First-principles data

crystal; symmetry; functional; result
hexagonal ordered MnAs0.25P0.75; P-6m2; DFT-PBE; "calculated density 5.873 g/cc; ⟨dNN⟩ 2.368 Å; lattice parameter a 3.402 Å; lattice parameter c 10.94 Å; average nearest-neighbor distance at the 6-coordinate P site 2.363 Å"
hexagonal WPBr; P-6m2; PBE+D3(BJ); "calculated density 9.186 g/cc; ⟨dNN⟩ 2.546 Å; lattice parameter a 3.165 Å; lattice parameter c 12.29 Å; average nearest-neighbor distance at the 3-coordinate Br site 2.646 Å"
orthorhombic MgSnCdO3; Pmm2; DFT-r2SCAN; "calculated density 4.857 g/cc; ⟨dNN⟩ 2.016 Å; lattice parameter a 3.565 Å; lattice parameter b 11.79 Å; lattice parameter c 4.937 Å; average nearest-neighbor distance at the 4-coordinate Mg site 1.953 Å"
cubic AlSc; Fd-3m; DFT-r2SCAN; "calculated density 3.097 g/cc; ⟨dNN⟩ 2.926 Å; lattice parameter a 6.757 Å; average nearest-neighbor distance at the 8-coordinate Sc site 2.926 Å"